At the B3LYP-D4/C-PCM level, the intermediate in the aqueous cleavage of the Ge-F bond of [GeF5-F]²⁻ by water (helped by HF) (3 further explicit waters, etchant at 1 mol/L, dissociative path; at this point: with the bond broken and nothing in its place) (remark: continuum solvation is poor at so high a charge) shows a Ge–F distance to the leaving group of 5.928 angstrom.

At the B3LYP-D4/C-PCM level, the second transition state in the aqueous cleavage of the Ge-F bond of Ge(OH)3-F by OH⁻ (3 further explicit waters, etchant at 1 mol/L, associative path; at this point: Ge-F breaks) shows a Ge–F distance to the leaving group of 2.422 angstrom and a magnitude of the imaginary frequency ν‡ of 126 cm⁻¹.

According to ωB97X-D3(BJ), gaseous GeFCl (name: chlorofluorogermylene) has a Ge-F internuclear distance of 1.750 angstrom, a Ge-Cl internuclear distance of 2.172 angstrom and a Cl–Ge–F angle of 98 degrees.

According to B3LYP-D4/C-PCM, the second transition state in the aqueous cleavage of the Ge-F bond of [GeF4-F]⁻ by OH⁻ (3 further explicit waters, etchant at 1 mol/L, associative path; at this point: Ge-F breaks) (remark: continuum solvation is poor at so high a charge) has a Ge–F distance to the leaving group of 2.882 angstrom and a magnitude of the imaginary frequency ν‡ of 95 cm⁻¹.

According to ωB97X-D3(BJ), gaseous GeF4(NMe3) (name: tetrafluoro(trimethylamine)germanium) has a distance from the germanium centre to a ligand fluorine atom of 1.737 angstrom, a Ge-N internuclear distance of 2.116 angstrom, a θ_min(F–Ge–F) of 95 degrees, a max. bond angle F-Ge-F of 119 degrees, a smallest F–Ge–N bond angle of 85 degrees and a widest angle at germanium between Ge–F and Ge–N bonds of 180 degrees.

According to B3LYP-D4/C-PCM, the first transition state in the aqueous cleavage of the Ge-F bond of Ge(OH)3-F by acid hydrolysis with H3O⁺ (3 further explicit waters, etchant at 1 mol/L, associative path; at this point: Ge-O forms) has a Ge–F distance to the leaving group of 1.758 angstrom, a magnitude of the imaginary frequency ν‡ of 63 cm⁻¹, a d(Ge–O) of the forming bond of 2.765 angstrom and a ∠(incoming group···central atom–leaving group) of 170 degrees.

According to ωB97X-D3(BJ), gaseous GeF2Cl⁻ (singlet, anion of: chlorodifluorogermyl radical) has a distance from the germanium centre to a ligand fluorine atom of 1.810 angstrom, a Ge-Cl internuclear distance of 2.332 angstrom, a Cl–Ge–F angle of 96 degrees and a F-Ge-F bond angle of 95 degrees.

At the B3LYP-D4/C-PCM level, the second intermediate in the aqueous cleavage of the Ge-F bond of Ge(OH)3-F by water (3 further explicit waters, in pure water, associative path; at this point: adduct) shows a Ge–F distance to the leaving group of 1.884 angstrom.

At the ωB97X-D3(BJ) level, gaseous GeFI⁺ (doublet, cation of: fluoroiodogermylene) shows a Ge-F internuclear distance of 1.713 angstrom, a Ge-I internuclear distance of 2.803 angstrom and a F–Ge–I angle of 87 degrees.

According to ωB97X-D3(BJ), gaseous GeF(OH)2⁺ (singlet, cation of: fluorodihydroxogermanium) has a Ge-F internuclear distance of 1.675 angstrom, a distance from the germanium centre to a ligand oxygen atom of 1.684 angstrom, a F–Ge–O angle of 121 degrees and an O-Ge-O bond angle of 118 degrees.

At the ωB97X-D3(BJ) level, gaseous GeF2⁺ (doublet, cation of: difluorogermylene) shows a distance from the germanium centre to a ligand fluorine atom of 1.679 angstrom and a F-Ge-F bond angle of 117 degrees.

At the ωB97X-D3(BJ) level, gaseous GeF2I2⁺ (doublet, cation of: difluorodiiodogermane) shows a distance from the germanium centre to a ligand fluorine atom of 1.687 angstrom, a distance from the germanium centre to a ligand iodine atom of 2.471 angstrom, a F-Ge-F bond angle of 110 degrees, a F–Ge–I angle of 115 degrees and an I-Ge-I bond angle of 84 degrees.

At the ωB97X-D3(BJ) level, gaseous GeF(NH2)2⁻ (singlet, anion of: diamidofluorogermanium) shows a Ge-F internuclear distance of 1.885 angstrom, a distance from the germanium centre to a ligand nitrogen atom of 1.923 angstrom, a F–Ge–N angle of 96 degrees and a N-Ge-N bond angle of 94 degrees.

At the ωB97X-D3(BJ) level, gaseous GeFI (name: fluoroiodogermylene) shows a Ge-F internuclear distance of 1.752 angstrom, a Ge-I internuclear distance of 2.521 angstrom and a F–Ge–I angle of 99 degrees.